DFT-HSE06 gives Te$_{O}$ in beta-Ga$_{2}$O$_{3}$ (O site surrounded by 4 Ga atoms averaging 2.01 Å away, m$_{tot}$(q = +6) = 0 μB, m$_{tot}$(q = +5) = 1 μB, q = +5 not in its ground-state configuration) (remark: it has rearranged away from the named sites; the same atoms are lower as another defect; one charge is never the lowest (negative U); an unsure charge correction; one vibration describes it poorly; from an extrapolated curve; such barriers missed their lab check, and real ones can be far lower) a ΔE$_{b}$ for electron capture, q = +6 (classical, from potential energy curves along the configuration coordinate) of 0.10 eV and a Marcus electron-capture barrier, q = +6 of 0.03 eV.
HISS predicts that H$_{i}$–C$_{O}$ in baddeleyite-type HfO$_{2}$ (O site surrounded by 4 Hf atoms averaging 2.20 Å away, m$_{tot}$(q = 0) = 1 μB, m$_{tot}$(q = -1) = 0 μB, q = 0 not in its ground-state configuration) (remark: one charge is never the lowest (negative U); such barriers missed their lab check, and real ones can be far lower) has a ΔE$_{b}$ for electron capture, q = 0 (classical, from potential energy curves along the configuration coordinate) of 1.04 eV and a Marcus electron-capture barrier, q = 0 of 1.06 eV.
DD-r²SCAN predicts that Tc on Ga's site in wurtzite GaN in P63mc (net spin 1 μB at charge +1 and 0 μB at charge 0) (remark: such barriers missed their lab check, and real ones can be far lower) has a ΔE$_{b}$ for electron capture, q = +1 (classical, from potential energy curves along the configuration coordinate) of 0.17 eV, a Marcus electron-capture barrier, q = +1 of 0.15 eV and a Marcus barrier for valence-band hole capture by the 0 charge state of 2.22 eV.
HISS gives a vacancy of Al in α-Al2O3 in R-3c (net spin 2 μB at charge +1 and 3 μB at charge 0, in a metastable form at charge +1) (remark: may be a broken-symmetry spin state; the spin is unsure; the carrier changes its orbital on the way; such barriers missed their lab check, and real ones can be far lower) a classical barrier for hole capture at charge state 0 (configuration-coordinate diagram) of 0.00 eV and a Marcus barrier for valence-band hole capture by the 0 charge state of 0.00 eV.
DFT-HSE06 predicts that V$_{N}$–Mg$_{Si}$ in beta-Si$_{3}$N$_{4}$ (N site in a shell of 3 Si, mean radius 1.73 Å, charge states -1 and -2 with net moments of 0 μB and 1 μB respectively) (remark: such barriers missed their lab check, and real ones can be far lower) has a ΔE$_{b}$ for electron capture, q = -1 (classical, from potential energy curves along the configuration coordinate) of 0.05 eV and a Marcus electron-capture barrier, q = -1 of 0.05 eV.
DFT-HSE06 gives Pt$_{Hf}$ in HfZrO$_{4}$ in Pc (net magnetization 0 μB (q = -2), 1 μB (q = -3), metastable geometry for q = -3) (remark: one charge is never the lowest (negative U); such barriers missed their lab check, and real ones can be far lower) a ΔE$_{b}$ for electron capture, q = -2 (classical, from potential energy curves along the configuration coordinate) of 0.06 eV and a Marcus electron-capture barrier, q = -2 of 0.06 eV.
DFT-r2SCAN gives Re on Si's site in 4H-SiC in P63mc (on the hexagonal site of Si, net spin 1 μB at charge 0 and 0 μB at charge -1) (remark: such barriers missed their lab check, and real ones can be far lower) a ΔE$_{b}$ for electron capture, q = 0 (classical, from potential energy curves along the configuration coordinate) of 0.04 eV and a Marcus electron-capture barrier, q = 0 of 0.04 eV.
DFT-HSE06 gives Fe$_{Si}$ in Si-I (spin magnetic moments of 4 and 5 μB in charge states 0 and -1, respectively) (remark: the spin is unsure; the carrier changes its orbital on the way; such barriers missed their lab check, and real ones can be far lower) a ΔE$_{b}$ for electron capture, q = 0 (classical, from potential energy curves along the configuration coordinate) of 1.44 eV, a Marcus electron-capture barrier, q = 0 of 1.35 eV and a Marcus barrier for valence-band hole capture by the -1 charge state of 0.30 eV.
DD-r²SCAN predicts that P$_{O}$ in InGaZnO$_{4}$ in P2/m (cation-ordered structure, O site coordinated by 2 Ga + 2 Zn (mean distance 2.03 Å), total magnetic moment 1 μB for q = +2 and 0 μB for q = +1) (remark: one charge is never the lowest (negative U); such barriers missed their lab check, and real ones can be far lower) has a ΔE$_{b}$ for electron capture, q = +2 (classical, from potential energy curves along the configuration coordinate) of 0.29 eV, a Marcus electron-capture barrier, q = +2 of 0.34 eV, a classical barrier for hole capture at charge state +1 (configuration-coordinate diagram) of 0.23 eV and a Marcus barrier for valence-band hole capture by the +1 charge state of 0.15 eV.
DFT-HSE06 gives Mn on La's site in hexagonal La2O3 in P-3m1 (net spin 2 μB at charge +4 and 1 μB at charge +3) (remark: the spin is unsure; may be a broken-symmetry spin state; the carrier changes its orbital on the way; the host also self-traps holes; such barriers missed their lab check, and real ones can be far lower) a classical barrier for hole capture at charge state +3 (configuration-coordinate diagram) of 0.11 eV and a Marcus barrier for valence-band hole capture by the +3 charge state of 0.11 eV.
DD-r²SCAN gives N$_{O}$ in low quartz (SiO$_{2}$) (spin magnetic moments of 2 and 1 μB in charge states +1 and 0, respectively) (remark: such barriers missed their lab check, and real ones can be far lower) a classical barrier for hole capture at charge state 0 (configuration-coordinate diagram) of 0.42 eV and a Marcus barrier for valence-band hole capture by the 0 charge state of 0.29 eV.
HISS predicts that vanadium at an interstitial site in alpha-Ge (spin magnetic moments of 3 and 4 μB in charge states +2 and +1, respectively) (remark: such barriers missed their lab check, and real ones can be far lower) has a classical barrier for hole capture at charge state +1 (configuration-coordinate diagram) of 2.42 eV.
HISS predicts that Re$_{Zr}$ in m-ZrO$_{2}$ (spin magnetic moments of 1 and 0 μB in charge states -4 and -5, respectively) (remark: one charge is never the lowest (negative U); an unsure charge correction; such barriers missed their lab check, and real ones can be far lower) has a ΔE$_{b}$ for electron capture, q = -4 (classical, from potential energy curves along the configuration coordinate) of 0.03 eV and a Marcus electron-capture barrier, q = -4 of 0.03 eV.